DFT (r2SCAN) predicts that Mg on In's site next to Mo on In's site in bixbyite In2O3 (Ia-3) (in its lowest form at each charge) (remark: not checked against measurements) has a minimum eigenvalue of the elastic dipole tensor P(q = +2), electron chemical potential at the VBM (positive for a defect that expands the host) of -6.9 eV, a middle eigenvalue of the elastic dipole tensor, charge state +2, EF at the valence band maximum (positive for lattice expansion) of -6.4 eV and a most positive principal value of the elastic dipole tensor for charge state +2, Fermi level pinned at the VBM (positive for an expansive defect) of -5.7 eV.
DD-r²SCAN gives Fe on Ga's site next to S on O's site in β-Ga2O3 (C2/m) (in its lowest form at each charge) (remark: the supercell may bias an open shell's anisotropy; not checked against measurements) an algebraically smallest eigenvalue of Pij, the elastic dipole tensor, in the 0 charge state (positive if the crystal expands) of 12.6 eV, a middle principal value of the elastic dipole tensor Pij at q = 0 (positive = expands the crystal) of 15.3 eV and a largest eigenvalue of the defect force-dipole tensor at charge 0 (positive when the defect expands the lattice) of 21.2 eV.
DFT (r2SCAN) gives a Sᵢ center in argutite (GeO₂) (in the lowest form on its migration path) (remark: a rival form or path lies close; not checked against measurements) a minimum eigenvalue of the elastic dipole tensor P(q = +2), electron chemical potential at the VBM (positive for a defect that expands the host) of 26.6 eV, a middle eigenvalue of the elastic dipole tensor, charge state +2, EF at the valence band maximum (positive for lattice expansion) of 30.5 eV and a most positive principal value of the elastic dipole tensor for charge state +2, Fermi level pinned at the VBM (positive for an expansive defect) of 38.3 eV.
hybrid DFT (HSE06) gives interstitial La in cubic Sc2O3 (Ia-3) (in the lowest form on its migration path) (remark: a rival form or path lies close; not checked against measurements) a minimum eigenvalue of the elastic dipole tensor P(q = +3), electron chemical potential at the VBM (positive for a defect that expands the host) of 21.6 eV, a middle eigenvalue of the elastic dipole tensor, charge state +3, EF at the valence band maximum (positive for lattice expansion) of 23.7 eV and a most positive principal value of the elastic dipole tensor for charge state +3, Fermi level pinned at the VBM (positive for an expansive defect) of 23.7 eV.
hybrid DFT (HSE06) predicts that a nearest-neighbor Be_Ga–Mn_Ga pair in wurtzite GaN (P6₃mc) (in its lowest form at each charge) (remark: not checked against measurements) has a minimum eigenvalue of the elastic dipole tensor P(q = +1), electron chemical potential at the VBM (positive for a defect that expands the host) of -10.7 eV, a middle eigenvalue of the elastic dipole tensor, charge state +1, EF at the valence band maximum (positive for lattice expansion) of -9.8 eV and a most positive principal value of the elastic dipole tensor for charge state +1, Fermi level pinned at the VBM (positive for an expansive defect) of -6.0 eV.
hybrid DFT (HSE06) predicts that Ta on Sn's site next to Zn on Sn's site in rutile SnO2 (P42/mnm) (in its lowest form at each charge) (remark: the supercell may bias an open shell's anisotropy; not checked against measurements) has a minimum eigenvalue of the elastic dipole tensor P(q = +1), electron chemical potential at the VBM (positive for a defect that expands the host) of -0.2 eV, a middle eigenvalue of the elastic dipole tensor, charge state +1, EF at the valence band maximum (positive for lattice expansion) of 0.5 eV and a most positive principal value of the elastic dipole tensor for charge state +1, Fermi level pinned at the VBM (positive for an expansive defect) of 3.5 eV.
DD-r²SCAN gives a nearest-neighbor Al_Hf–La_Hf pair in monoclinic HfO₂ (P2₁/c) (in its lowest form at each charge) (remark: not checked against measurements) a minimum eigenvalue of the elastic dipole tensor P(q = -2), electron chemical potential at the VBM (positive for a defect that expands the host) of 0.9 eV, a middle eigenvalue of the elastic dipole tensor, charge state -2, EF at the valence band maximum (positive for lattice expansion) of 11.5 eV and a most positive principal value of the elastic dipole tensor for charge state -2, Fermi level pinned at the VBM (positive for an expansive defect) of 26.8 eV.
hybrid DFT (HSE06) predicts that a Re_Zn center in wurtzite ZnO (P6₃mc) (in its lowest form at each charge) (remark: not checked against measurements) has a minimum eigenvalue of the elastic dipole tensor P(q = +3), electron chemical potential at the VBM (positive for a defect that expands the host) of 11.9 eV, a middle eigenvalue of the elastic dipole tensor, charge state +3, EF at the valence band maximum (positive for lattice expansion) of 18.9 eV and a most positive principal value of the elastic dipole tensor for charge state +3, Fermi level pinned at the VBM (positive for an expansive defect) of 18.9 eV.
DD-r²SCAN predicts that a nearest-neighbor Pt_Si–Te_Si pair in c-Si (in its lowest form at each charge) has a minimum eigenvalue of the elastic dipole tensor P(q = +1), electron chemical potential at the VBM (positive for a defect that expands the host) of -0.9 eV, a middle eigenvalue of the elastic dipole tensor, charge state +1, EF at the valence band maximum (positive for lattice expansion) of 7.0 eV and a most positive principal value of the elastic dipole tensor for charge state +1, Fermi level pinned at the VBM (positive for an expansive defect) of 15.3 eV.
hybrid DFT (HSE06) gives a nearest-neighbor Sr_Zr–Hᵢ pair in monoclinic ZrO₂ (P2₁/c) (in its lowest form at each charge) (remark: not checked against measurements) a minimum eigenvalue of the elastic dipole tensor P(q = -1), electron chemical potential at the VBM (positive for a defect that expands the host) of 16.0 eV, a middle eigenvalue of the elastic dipole tensor, charge state -1, EF at the valence band maximum (positive for lattice expansion) of 20.6 eV and a most positive principal value of the elastic dipole tensor for charge state -1, Fermi level pinned at the VBM (positive for an expansive defect) of 25.8 eV.
hybrid DFT (HSE06) predicts that a Pt_Si center in 3C-SiC (in its lowest form at each charge) (remark: the spin is unsure; not checked against measurements) has an algebraically smallest eigenvalue of Pij, the elastic dipole tensor, in the 0 charge state (positive if the crystal expands) of 4.9 eV, a middle principal value of the elastic dipole tensor Pij at q = 0 (positive = expands the crystal) of 11.7 eV and a largest eigenvalue of the defect force-dipole tensor at charge 0 (positive when the defect expands the lattice) of 11.7 eV.
DFT (r2SCAN) gives a Nᵢ center in zinc-blende GaAs (in its lowest form at each charge) an algebraically smallest eigenvalue of Pij, the elastic dipole tensor, in the 0 charge state (positive if the crystal expands) of -3.0 eV, a middle principal value of the elastic dipole tensor Pij at q = 0 (positive = expands the crystal) of 6.6 eV and a largest eigenvalue of the defect force-dipole tensor at charge 0 (positive when the defect expands the lattice) of 11.8 eV.
DFT (r2SCAN) predicts that a nearest-neighbor C_Si–Kᵢ pair in quartz (SiO₂) (P3₂21) (in its lowest form at each charge) (remark: the supercell may bias an open shell's anisotropy; not checked against measurements) has an algebraically smallest eigenvalue of Pij, the elastic dipole tensor, in the 0 charge state (positive if the crystal expands) of -3.4 eV, a middle principal value of the elastic dipole tensor Pij at q = 0 (positive = expands the crystal) of 8.4 eV and a largest eigenvalue of the defect force-dipole tensor at charge 0 (positive when the defect expands the lattice) of 16.6 eV.
hybrid DFT (HSE06) gives a nearest-neighbor Li_Al–Li_Al pair in w-AlN (in its lowest form at each charge) (remark: the spin is unsure; not checked against measurements) a minimum eigenvalue of the elastic dipole tensor P(q = -1), electron chemical potential at the VBM (positive for a defect that expands the host) of 5.6 eV, a middle eigenvalue of the elastic dipole tensor, charge state -1, EF at the valence band maximum (positive for lattice expansion) of 7.6 eV and a most positive principal value of the elastic dipole tensor for charge state -1, Fermi level pinned at the VBM (positive for an expansive defect) of 23.3 eV.
hybrid DFT (HSE06) predicts that Ca on La's site next to N on O's site in rhombohedral LaAlO3 (R-3c) (in its lowest form at each charge) (remark: rough, as the host's stress is far from linear; not checked against measurements) has a minimum eigenvalue of the elastic dipole tensor P(q = +2), electron chemical potential at the VBM (positive for a defect that expands the host) of -0.6 eV, a middle eigenvalue of the elastic dipole tensor, charge state +2, EF at the valence band maximum (positive for lattice expansion) of 5.9 eV and a most positive principal value of the elastic dipole tensor for charge state +2, Fermi level pinned at the VBM (positive for an expansive defect) of 20.9 eV.
HSEsol predicts that a nearest-neighbor F_O–Mg_Al pair in theta-Al₂O₃ (in its lowest form at each charge) (remark: the supercell may bias an open shell's anisotropy; not checked against measurements) has a minimum eigenvalue of the elastic dipole tensor P(q = +1), electron chemical potential at the VBM (positive for a defect that expands the host) of 4.5 eV, a middle eigenvalue of the elastic dipole tensor, charge state +1, EF at the valence band maximum (positive for lattice expansion) of 10.5 eV and a most positive principal value of the elastic dipole tensor for charge state +1, Fermi level pinned at the VBM (positive for an expansive defect) of 10.8 eV.